First-principles data

crystal  system  method  result
Ga/Ta co-substituted Pca2₁ HfO₂ (Ga on 12.5% of cation sites, Ta on 12.5% of cation sites)  stress-free, one quasi-random Hf24Ga4Ta4O64 cell  r2SCAN+rVV10  mean Bader charge of Ga 2.02 e; mean Bader charge of Hf 2.73 e; mean Bader charge of Ta 3.04 e; mean Bader charge of O -1.34 e
wurtzite-structure GaN with 33.3% of its cation sites occupied by Lu  (0001) film at +3% biaxial strain, one quasi-random Ga32Lu16N48 cell  r2SCAN+rVV10  mean Bader charge of Ga 1.62 e; mean Bader charge of Lu 1.96 e; mean Bader charge of N -1.73 e